Within r²SCAN+rVV10, a neutral bismuth vacancy in rhombohedral Bi2MnTe4 [#166] (Bi-rich limit) (remark: ends as Mn on Bi's site, 4.5 Å from a vacancy of Mn) is found to have a formation energy of 1.52 eV.
Within r2SCAN, orthorhombic Sr2Pt2In [#71] is found to have a Vzz at the Pt nucleus of 26.3 ×10²¹ V/m² and an asymmetry parameter of the electric field gradient at Pt of 0.93.
K on Ba's site in Ba2Ca(BO3)2 [C2/m] (in the growth that favours it most) was studied in r²SCAN with HSE06 band edges (remark: further charges may be stable), where its formation energy for EF in the middle of the band gap equals -0.72 eV.
tetragonal Nb2AuAl [#123] was studied in r2SCAN, where its magnitude of the Au quadrupole coupling constant equals 308 MHz and its frequency of the uppermost Au NQR line equals 154 MHz.
Conduction electrons in strontium hexaaluminate (SrAl12O19) was studied in r²SCAN + SOC, where its peak thermoelectric power factor per relaxation time at 300 K equals 2.8 ×10¹⁰ W/(m K² s), its peak thermoelectric power factor per relaxation time at 600 K equals 7.5 ×10¹⁰ W/(m K² s) and its peak thermoelectric power factor per relaxation time at 900 K equals 12 ×10¹⁰ W/(m K² s).
Within r²SCAN with HSE06 band edges, Ni on Ca's site in Ca4NiO6 [R-3c] (site 6a at 0 0 0.25) (remark: further charges may be stable) is found to have a (+/0) defect level above the top of the valence band of 1.38 eV and a (+/0) defect level below the bottom of the conduction band of 1.67 eV.
trigonal Cr2UO6 [#162] was studied in r²SCAN + SOC, where its anisotropy constant K equals -0.51 MJ/m³ and its E_MAE equals -0.16 meV per magnetic atom.
Within r²SCAN + SOC, conduction electrons in hexagonal ZnS [#186] is found to have a peak thermoelectric power factor per relaxation time at 600 K of 4.7 ×10¹⁰ W/(m K² s) and a peak thermoelectric power factor per relaxation time at 900 K of 8.1 ×10¹⁰ W/(m K² s).
Cobalt on the titanium site in rhombohedral Pb2ZrTiO6 [#160] (in the growth environment that most promotes this defect) was studied in r²SCAN with HSE06 band edges (remark: further charges may be stable), where its formation energy at the VBM for charge state +3 equals 0.41 eV.
Within HSE06, orthorhombic CrSiAsO [#26] is found to have a computed smallest valence-to-conduction band separation at the same k-point of 0.75 eV.
Within HSE06 + SOC, holes in monoclinic C6H4Ag2N4 [#14] is found to have a peak thermoelectric power factor per relaxation time at 600 K of 17 ×10¹⁰ W/(m K² s) and a peak thermoelectric power factor per relaxation time at 900 K of 23 ×10¹⁰ W/(m K² s).
LaHgO2Cl [P21/m] was studied in r2SCAN, where its Vzz at the Hg nucleus equals -65.2 ×10²¹ V/m² and its asymmetry parameter of the electric field gradient at Hg equals 0.14.
Within r2SCAN, the 197Au Mössbauer effect in rhombohedral Sc3AuN [#167] is found to have a quadrupole splitting ΔEQ of Au of -1.41 mm/s, a Vzz at the Au nucleus of -13.3 ×10²¹ V/m² and an asymmetry parameter of the electric field gradient at Au of 0.00.
Within r2SCAN, the 193Ir Mössbauer effect in monoclinic Sr2ScIrO6 [#12] is found to have a quadrupole splitting ΔEQ of Ir of -0.25 mm/s, a Vzz at the Ir nucleus of -1.50 ×10²¹ V/m² and an asymmetry parameter of the electric field gradient at Ir of 0.62.
Ag3IrBr8 [R-3m] was studied in r²SCAN+rVV10, where its Vzz at the Ir nucleus equals 2.14 ×10²¹ V/m², its asymmetry parameter of the electric field gradient at Ir equals 0.00, its magnitude of the Ir quadrupole coupling constant equals 42.3 MHz and its frequency of the uppermost Ir NQR line equals 21.1 MHz.
Within r2SCAN, shandite-type Ni3Pb2Se2 [R-3m] is found to have an average spin moment ms per Ni site including the moments it induces of 0.10 μ_B.